Rb2LuScS4 (space group P2/m) was studied in r²SCAN, where its hole mass (harmonic mean over directions) equals 0.527 m_e.
In3Ga2As5 (space group Imm2) was studied in r²SCAN (remark: doubtful: the gap is so narrow that the bands may be inverted), where its hole mass (harmonic mean over directions) equals 0.054 m_e.
Cs3VO2S2 (space group Imm2) was studied in PBEsol+U, where its hole mass (harmonic mean over directions) equals 2.944 m_e.
Sc3InBN5 (space group Imm2) was studied in TASK, where its hole mass (harmonic mean over directions) equals 0.723 m_e.
Zn4AsPN6 (space group Cm) was studied in PBEsol, where its hole mass (harmonic mean over directions) equals 0.855 m_e, its shear modulus (Hill average) equals 91.27 GPa, its Young's modulus (Hill average) equals 233.8 GPa, its highest zone-centre vibration of the computed cell equals 935.5 cm⁻¹, its energy of mixing from Zn2PN3 and Zn2AsN3 in the Cmc21 structure equals 3.635 meV/atom and its Poisson's ratio (Hill average) equals 0.281.
Li2TlCl3 (space group Immm) was studied in r²SCAN, where its hole mass (harmonic mean over directions) equals 0.857 m_e.
Na2CaSbH (space group P4/mmm) was studied in r²SCAN (remark: doubtful), where its hole mass (harmonic mean over directions) equals 0.469 m_e.
Within r²SCAN, LaBS3 (space group C2/m) is found to have a hole mass (harmonic mean over directions) of 0.866 m_e.
Within WC, Mg2ZnCdSe4 (space group Cm) is found to have a hole mass (harmonic mean over directions) of 0.376 m_e and an energy of mixing from MgCdSe2 and MgZnSe2 in the Cm structure of 4.804 meV/atom.
Within TM, Be3Mg2CdSe6 (space group C2) is found to have a hole mass (harmonic mean over directions) of 0.444 m_e and an energy of mixing from BeMgSe2 and BeCdSe2 in the P-4m2 structure of -0.916 meV/atom.
Within r2SCAN+D3(BJ), AuAlSe2 (space group I-42d) is found to have a hole mass (harmonic mean over directions) of 0.277 m_e.
Within PBEsol, Li2HgCl3I (space group P1) (remark: doubtful) is found to have a hole mass (harmonic mean over directions) of 2.291 m_e.
ZnInAlO4 (space group Imma) was studied in r²SCAN (remark: doubtful), where its hole mass (harmonic mean over directions) equals 1.550 m_e.
CaZn2TeO6 (space group R3) was studied in r²SCAN, where its hole mass (harmonic mean over directions) equals 3.458 m_e.
Within r²SCAN, Ba2WMoO8 (space group I-4) (remark: doubtful) is found to have a hole mass (harmonic mean over directions) of 3.216 m_e.
Within r²SCAN, MgCd2ZnTe4 (space group R3m) is found to have a hole mass (harmonic mean over directions) of 0.268 m_e.
Within PBEsol, Na2CdZn3AlGaSe8 (space group P1) is found to have a hole mass (harmonic mean over directions) of 0.405 m_e, a shear modulus (Hill average) of 14.96 GPa, a Young's modulus (Hill average) of 40.59 GPa, a Poisson's ratio (Hill average) of 0.357 and a longitudinal speed of sound in a polycrystal of 3.878 km/s.
Hg2SiS4 (space group I-42m) was studied in r2SCAN+SOC, where its hole mass (harmonic mean over directions) equals 0.739 m_e.
Within r²SCAN, Sr3ZnO4 (space group Cmmm) (remark: doubtful) is found to have a hole mass (harmonic mean over directions) of 0.919 m_e.
CaMgGe (space group P4/nmm) was studied in HSE06 (remark: doubtful), where its hole mass (harmonic mean over directions) equals 0.219 m_e.
Within TASK, KSePTe (space group Cc) is found to have a hole mass (harmonic mean over directions) of 1.198 m_e.
Within TASK, CaMg2Se3 (space group P-3m1) is found to have a hole mass (harmonic mean over directions) of 0.504 m_e.
Within MS0, HfTiSi2C4 (space group P3m1) is found to have a hole mass (harmonic mean over directions) of 1.762 m_e.
Within MS-B86bl, RbBaSbCl6 (space group P312) (remark: doubtful) is found to have a hole mass (harmonic mean over directions) of 6.463 m_e.
LuTaO4 (space group I41/a) was studied in r²SCAN, where its hole mass (harmonic mean over directions) equals 2.031 m_e and its highest zone-centre vibration of the computed cell equals 815.9 cm⁻¹.
BaSnSeTe (space group Pmm2) was studied in LAK (remark: doubtful), where its hole mass (harmonic mean over directions) equals 0.133 m_e.
Sr2PtH4 (space group I4/mmm) was studied in BEEF-vdW, where its hole mass (harmonic mean over directions) equals 0.575 m_e, its shear modulus (Hill average) equals 21.29 GPa, its Young's modulus (Hill average) equals 53.82 GPa, its elastic constant C11 equals 80.17 GPa and its elastic constant C12 equals 12.73 GPa.
LiN3 (space group R-3m) was studied in WC (remark: doubtful), where its hole mass (harmonic mean over directions) equals 2.005 m_e.
Within r²SCAN, Sr2MgPbTe4 (space group P2/m) is found to have a hole mass (harmonic mean over directions) of 1.022 m_e.
Bi4Te4SeS (space group P2/m) was studied in r2SCAN+D3(BJ), where its hole mass (harmonic mean over directions) equals 0.195 m_e, its highest zone-centre vibration of the computed cell equals 184.3 cm⁻¹ and its energy of mixing from Bi2Te2Se and Bi2Te2S in the R-3m structure equals 2.276 meV/atom.
Mn2As5P3 (space group P1) was studied in r2SCAN+rVV10, where its hole mass (harmonic mean over directions) equals 1.277 m_e and its energy of mixing from MnP4 and MnAs4 in the P-1 structure equals 47.40 meV/atom.
BeCd3STe3 (space group R3m) was studied in PBEsol+U, where its hole mass (harmonic mean over directions) equals 0.183 m_e.